Computed values

InGaZnO4 (amorphous, low density, 5.24 g/cm³), O atom (bonded to 1 In and 2 Ga; 3.42 Å from the defect) at an O vacancy holding two H (charge 0; as two H on metals; the missing O was bonded to 2 Ga and 1 Zn; nearest metals Zn at 1.7 Å, Ga at 2.0 Å, Ga at 2.7 Å, Zn at 2.8 Å and Zn at 3.5 Å) | r2SCAN (remark: not checked against measurements; a learned potential made the glass; includes a lasting rearrangement of the glass; with the core hole its sign may differ) | initial-state O 1s binding energy relative to the average for oxygen in the defect-free film: 0.59 eV | O 1s binding energy shift in the initial-state approximation, relative to the same atom without the defect: 0.11 eV